Calculated properties

DFT-LDA run on Ru3RhAl4 (Im-3m), Ni substituting for Rh, 1 in 4 finished: energy of substitution = 0.7 eV
DFT (PBE) run on CuPt-ordered In0.5Al0.5P (R3m), point defect S_P (next to 3 Al and 1 In), substitution level 1/14 (remark: doubtful: it includes the strain energy of another functional's geometry) finished: energy of substitution = 0.3 eV
PET-OMAD-S (machine-learned potential) run on tetragonal Ca4In2N (I41/amd), point defect C_N, substitution level 1/4 finished: energy of substitution = 3.6 eV
DFT (PBEsol) run on MgAu2PbSn2 (R3m), Bi substituting for Pb, 1 in 4 finished: energy of substitution = 0.0 eV
SevenNet-l3i5 (machine-learned potential) run on In2Al3As4Sb (Cm), Se substituting for As (site 4 of 4), 1 in 12 finished: energy of substitution = -0.2 eV
DFT (PBEsol) run on tetragonal ordered AlP0.6As0.4 (I-4m2), point defect Zn_Al (next to 4 As), substitution level 1/25 finished: energy of substitution = 1.4 eV
AM05 run on cubic AgAuIn (F-43m), point defect Pb_In, substitution level 1/8 (remark: doubtful: it includes the strain energy of another functional's geometry) finished: energy of substitution = 0.5 eV
DFT-LDA run on hexagonal ScSe2Te2V (P-6m2), point defect Sb_Se, substitution level 1/8 (remark: doubtful: it includes the strain energy of another functional's geometry) finished: energy of substitution = 1.4 eV
MACE-MPA-0+D3(BJ) (machine-learned potential) run on monoclinic ordered Ge1.5Si1.5N4 (C2), point defect S_N (site 2 of 4), substitution level 1/16 finished: energy of substitution = 2.2 eV
DFT (PBE) run on trigonal NbSSe3W (P3m1), point defect I_S, substitution level 1/4 (remark: doubtful: it includes the strain energy of another functional's geometry) finished: energy of substitution = 1.4 eV
PET-MAD-S 1.6 (machine-learned potential) run on LaPd2Sb2 (P4/nmm), Ca substituting for La, 1 in 6 finished: energy of substitution = 1.0 eV
BLYP run on rhombohedral ordered Mg0.5Zn0.5GeO3 (R3), point defect Cd_Mg, substitution level 1/4 (remark: doubtful: it includes the strain energy of another functional's geometry) finished: energy of substitution = 4.0 eV
PET-MAD-S 1.6 (machine-learned potential) run on TaWS4 (P-6m2), As substituting for S (next to 3 Ta), 1 in 16 (remark: doubtful: it includes the strain energy of another functional's geometry) finished: energy of substitution = 2.3 eV
DFT (PBEsol) run on cubic Cu2Na (Fd-3m), point defect La_Na, substitution level 1/8 finished: energy of substitution = -0.9 eV
r2SCAN meta-GGA run on In3GaAs3Bi (Amm2), S substituting for As (next to 2 Ga and 2 In), 1 in 12 finished: energy of substitution = 0.0 eV
rev-vdW-DF2 run on tetragonal ordered In0.75Ga0.25P0.5As0.5 (P-4m2), point defect Sn_Ga, substitution level 1/4 (remark: doubtful: it includes the strain energy of another functional's geometry) finished: energy of substitution = 0.9 eV
SevenNet-l3i5 (machine-learned potential) run on tetragonal magnesium oxide (MgO) (I4/mmm), point defect P_O, -1.2% biaxial strain in the (001) plane, 1/16 doping finished: energy of substitution = 7.9 eV
DFT-LDA run on FeSi-type ruthenium monosilicide, point defect As_Si, substitution level 1/16 (remark: doubtful: it includes the strain energy of another functional's geometry) finished: energy of substitution = 1.4 eV
PET-OMAD-S (machine-learned potential) run on tetragonal Al5CuMoTa (P4/mmm), point defect Sn_Al (next to 6 Al, 2 Cu, 2 Mo and 2 Ta), substitution level 1/20 finished: energy of substitution = 0.6 eV
r2SCAN meta-GGA run on Ge3Si4 (Imm2), As substituting for Si (site 6 of 8), 1 in 16 (remark: doubtful: it includes the strain energy of another functional's geometry) finished: energy of substitution = 0.6 eV
DFT (PBEsol) run on SmMn2Si2 (I4/mmm), Ge substituting for Si, 1 in 10 finished: energy of substitution = 0.3 eV
PET-OMat-S (machine-learned potential) run on monoclinic Ge3N8Zr3 (C2), point defect Ga_Ge (site 2 of 2), substitution level 1/6 finished: energy of substitution = 0.1 eV
PET-MAD-S 1.6 (machine-learned potential) run on trigonal GaIn4N6Sc (P3m1), point defect Sn_In (site 2 of 4), substitution level 1/12 finished: energy of substitution = -0.3 eV
r2SCAN meta-GGA run on monteponite (cadmium oxide), point defect Li_Cd, substitution level 1/16 finished: energy of substitution = 0.1 eV
DFT (PBE) run on rhombohedral ordered Ga0.5Al0.5Sb (R3m), point defect Sn_Al, substitution level 1/7 (remark: doubtful) finished: energy of substitution = 0.6 eV
optB88-vdW run on monoclinic ordered Sn0.125Ge0.875Se (Cm), point defect Cl_Se (site 6 of 6), substitution level 1/16 (remark: doubtful: it includes the strain energy of another functional's geometry) finished: energy of substitution = 0.0 eV
DFT (PBE) run on spherocobaltite (cobalt carbonate), point defect Ni_Co, substitution level 1/8 finished: energy of substitution = -0.1 eV
r2SCAN meta-GGA run on rhombohedral CN3Zr6 (R3), point defect S_N (site 1 of 3), substitution level 1/9 (remark: doubtful: it includes the strain energy of another functional's geometry) finished: energy of substitution = 1.0 eV
DFT (PBE) run on fluorite-type cobalt disilicide, point defect Zn_Si, substitution level 1/16 (remark: doubtful: it includes the strain energy of another functional's geometry) finished: energy of substitution = 1.2 eV
r2SCAN meta-GGA run on trigonal ordered CuAl0.5Ga0.5O2 (P-3m1), point defect Na_Cu, substitution level 1/8 (remark: doubtful: it includes the strain energy of another functional's geometry) finished: energy of substitution = -0.9 eV
DFT (PBE) run on tetragonal NbO4Zr (P-4m2), point defect N_O (next to 2 Nb), substitution level 1/16 finished: energy of substitution = 2.0 eV
PET-MAD-S 1.6 (machine-learned potential) run on triclinic CN5Ti6 (P-1), point defect B_N (site 1 of 3), substitution level 1/10 finished: energy of substitution = 2.5 eV